First-principles data

At the r2SCAN+rVV10 on r2SCAN geometries level, interstitial Ru in amorphous Nb2O5 (defect charge 0, energetically preferred site of each cell, arithmetic mean over cells) (remark: not checked against measurements; a learned potential made the glass; the glass settled further in some cells) shows an incorporation energy with respect to bulk Ru of 1.74 eV and a solution energy with a gas-phase Ru atom as reference of -4.93 eV.

At the PBEsol on r2SCAN geometries level, Ru replacing W in NW (Pm-3m) (rich limits from the elemental reference phases or the onset of spontaneous vacancy formation, neglecting secondary compound phases) (remark: not checked against measurements) shows a heat of solution of bulk ruthenium at the W-rich limit of 1.45 eV and a heat of solution of bulk ruthenium at the N-rich limit of 0.36 eV.

According to DFT-r2SCAN, an extra Cu atom in amorphous CaMgSi2O6 (charge -1, Fermi level at mid-gap, mean over cells' lowest sites) (remark: not checked against measurements; a learned potential made the glass) has an incorporation energy with respect to bulk Cu of 3.39 eV and a solution energy with a gas-phase Cu atom as reference of -0.51 eV.

According to r2SCAN+rVV10 on r2SCAN geometries, an extra Cu atom in amorphous LaAlO3 (charge 0, mean over cells' lowest sites) (remark: not checked against measurements; a learned potential made the glass; charge or spin leaves the guest in some cells) has an incorporation energy with respect to bulk Cu of 2.44 eV and a solution energy with a gas-phase Cu atom as reference of -1.70 eV.

According to optB86b-vdW on r2SCAN geometries, Al on Mo's site in MoP (P-6m2) (rich limits set by the pure elements or spontaneous vacancies, ignoring other compounds) (remark: not checked against measurements) has a heat of solution of bulk aluminum at the Mo-rich limit of 2.25 eV and a heat of solution of bulk aluminum at the P-rich limit of 0.88 eV.

According to r2SCAN+rVV10, one NO molecule in a-SiCN:H (21 at.% H, Si46N32C26H28) (at the minimum-energy site of one simulation cell, centre 2.15 Å from the closest atom of the guest-free glass, closest contact N···H = 2.45 Å) (remark: not checked against measurements; the glass is a bond-switching model; bonds of the glass change; the search can miss sites where the gas takes an electron or reacts; for the intact gas, which may also react with the glass) has a solution energy E_sol (gas-phase reference, negative = bound) of -0.40 eV and a ZPE correction to E_sol of 0.03 eV.

According to DD-PBE0 on r2SCAN geometries, an extra Ru atom in amorphous Hf2Si2O5N2 (charge +4, Fermi level at mid-gap, mean over cells' lowest sites) (remark: not checked against measurements; a learned potential made the glass) has a solution energy with a gas-phase Ru atom as reference of -0.24 eV.

At the HSE06 on r2SCAN geometries level, an interstitial Cu atom in Si-rich hydrogenated amorphous silicon nitride (a-SiN:H) containing 13 at.% H (net charge -1, Fermi energy at midgap, cell average over ground-state sites) (remark: not checked against measurements; the glass is a bond-switching model; the guest binds to a flaw of the glass in some cells) shows a solution energy with a gas-phase Cu atom as reference of -1.15 eV.

At the r2SCAN+rVV10 on r2SCAN geometries level, interstitial Mo in amorphous HfSiO4 (net charge +3, Fermi energy at midgap, cell average over ground-state sites) (remark: not checked against measurements; a learned potential made the glass) shows an incorporation energy with respect to bulk Mo of 1.95 eV and a solution energy with a gas-phase Mo atom as reference of -4.04 eV.

According to optB86b-vdW on r2SCAN geometries, Al on Si's site in Ti3SiC2 (P63/mmc) (remark: not checked against measurements) has a solution energy of Al relative to bulk Al and bulk Si of 0.36 eV.

At the PBEsol on r2SCAN geometries level, Mo replacing Sc in Al3Sc (Pm-3m) (remark: not checked against measurements) shows a solution energy of Mo relative to bulk Mo and bulk Sc of 1.68 eV.

At the PBEsol on r2SCAN geometries level, an interstitial Sn atom in amorphous hydrogenated silicon carbonitride, a-SiCN:H, containing 39 at.% H (defect charge 0, energetically preferred site of each cell, arithmetic mean over cells) (remark: not checked against measurements; the glass is a bond-switching model) shows an incorporation energy with respect to bulk Sn of 1.32 eV and a solution energy with a gas-phase Sn atom as reference of -2.24 eV.

According to RPBE, Cl in an interstitial position in Ni (Fm-3m) (ferromagnetic phase, Cl at its ground-state site, 6 Ni in its first shell, Cl2 gas as the chlorine source) (remark: not checked against measurements) has a heat of solution without zero-point correction of 4.69 eV and a dissolution energy including zero-point vibrational energy of 4.74 eV.

At the rev-vdW-DF2 on r2SCAN+rVV10 geometries level, one H2O molecule in non-crystalline Al3O3N (at the minimum-energy site of one simulation cell, centre 2 Å from the closest atom of the guest-free glass, closest contact H···O = 1.42 Å) (remark: not checked against measurements; a learned potential made the glass; bonds of the glass change; for the intact gas, which may also react with the glass) shows a solution energy E_sol (gas-phase reference, negative = bound) of -0.27 eV.

At the RPBE on rescaled r2SCAN geometries level, O trapped at a vacancy of Al in CuAl2 (I4/mcm) (O next to 3 Al, including the vacancy's formation, O taken from O2 gas, removed Al referred to the pure element) (remark: not checked against measurements) shows a heat of solution without zero-point correction of -2.33 eV and a ZPE-corrected solution energy (ZPE from r2SCAN) of -2.29 eV.

According to HSE06 on r2SCAN geometries, an extra Cu atom in organosilicate glass (SiCOH) with CH2 as a quarter of its bridges (charge 0, mean over cells' lowest sites) (remark: not checked against measurements; the glass is a bond-switching model) has a solution energy with a gas-phase Cu atom as reference of 0.10 eV.